Q: What does r2SCAN+U give for SrLaMnO4 (space group I4mm, No. 107) (remark: metallic, and in good metals electrons carry most of the heat)?
A: The K/G is 2.11, the vl is 6.30 km/s, the transverse wave speed cT is 3.40 km/s, the Debye velocity is 3.79 km/s, the Debye temperature is 474 K and the minimal lattice thermal conductivity (k_min) is 1.3 W m⁻¹ K⁻¹.

Q: What does DFT-r2SCAN give for Pd2AgCd3 (space group P4/mmm, No. 123)?
A: The ⟨q_Bader⟩(Pd) is -0.42 e, the ⟨q_Bader⟩(Ag) is -0.21 e and the ⟨q_Bader⟩(Cd) is 0.35 e.